With r²SCAN, we obtain for SrCo2P4 (I4/mmm) a mean net atomic charge of Sr from Bader analysis of 1.47 e, a mean net atomic charge of Co from Bader analysis of 0.05 e and a mean net atomic charge of P from Bader analysis of -0.39 e. Calculations on Ba$_3$Pd$_3$Ga (C2/m, #12) with r²SCAN yield a Ga-site V$_{zz}$ of 6.42 ×10²¹ V/m², an EFG asymmetry parameter η at the Ga site of 0.04, a magnitude of C$_Q$(Ga) of 26.6 MHz and a Ga NQR frequency ν$_{NQR}$ (highest line) of 13.3 MHz. With r²SCAN, we obtain for Y4PS3 (Pm-3m) a Fermi-level density of states of 0.38 per eV per atom. Calculations on InSnF$_3$ (Cmc2$_1$, #36) with r²SCAN+SOC yield a spin-orbit-induced spin splitting in the valence band of 12 meV and a magnitude of the conduction-band spin splitting of 0.00 meV.